Crystal; Symmetry; System; Functional; Result
GaAl2PAs2; Imm2; -2% biaxial strain in the (100) plane; PBEsol; "longest As–X distance (X = first-shell neighbor) 2.434 Å; out-of-plane strain normal to (100) 1.337 %"
B4BiAsSb2; Amm2; +0.8% biaxial strain parallel to (001); HSE06; "longest As–X distance (X = first-shell neighbor) 2.206 Å; out-of-plane strain normal to (001) -0.474 %"
C7H3F2As; P21/m; under 2 GPa; HSE06+D3; "longest As–X distance (X = first-shell neighbor) 1.653 Å; ΔV/V -15.50 %"
α-As2Te3; -; uniaxially strained by +1% along [001]; r2SCAN+D3(BJ); "longest As–X distance (X = first-shell neighbor) 2.988 Å; mean ε_trans -0.196 %"
In3PAsSb; Pm; +2% biaxial strain in the (001) plane; r²SCAN; "longest As–X distance (X = first-shell neighbor) 2.727 Å; out-of-plane strain normal to (001) -1.122 %"
CdAl4As2P2S; Pm; +0.75% biaxial strain in the (001) plane; HSE06; "longest As–X distance (X = first-shell neighbor) 2.575 Å; out-of-plane strain normal to (001) -0.407 %"
La4As2SbBi; P2/m; uniaxially strained by +2.4% along [100]; r²SCAN; "longest As–X distance (X = first-shell neighbor) 3.180 Å; mean ε_trans -0.658 %"
CoSc2As; Amm2; -2.4% biaxial strain parallel to (010); r²SCAN; "longest As–X distance (X = first-shell neighbor) 2.778 Å; out-of-plane strain normal to (010) 2.714 %"
La4AsPTe2; Pmm2; -1% biaxial strain parallel to (001); r²SCAN; "longest As–X distance (X = first-shell neighbor) 3.134 Å; out-of-plane strain normal to (001) 0.783 %"
GaIn5As3Sb3; Pmm2; -0.75% biaxial strain parallel to (100); r²SCAN; "longest As–X distance (X = first-shell neighbor) 2.670 Å; out-of-plane strain normal to (100) 0.567 %"
Al2BAs3; Imm2; -; PBEsol; longest As–X distance (X = first-shell neighbor) 2.464 Å
In3AsS3; Cm; -1.5% biaxial strain parallel to (010); HSE06; "longest As–X distance (X = first-shell neighbor) 2.611 Å; out-of-plane strain normal to (010) 0.587 %"
InGa6As5Bi2; Imm2; +0.75% biaxial strain parallel to (001); r²SCAN; "longest As–X distance (X = first-shell neighbor) 2.632 Å; out-of-plane strain normal to (001) -0.692 %"
MoAs2; C2/m; +2.4% biaxial strain parallel to (001); r²SCAN; "longest As–X distance (X = first-shell neighbor) 3.009 Å; out-of-plane strain normal to (001) -1.464 %"
ordered Ta0.25Nb0.75As0.25P0.75; Cm; under 20 GPa; r²SCAN; "longest As–X distance (X = first-shell neighbor) 2.539 Å; ΔV/V -8.361 %"
Al6AsP5; Cm; uniaxially strained by -1% along [001]; r²SCAN; "longest As–X distance (X = first-shell neighbor) 2.437 Å; mean ε_trans 0.253 %"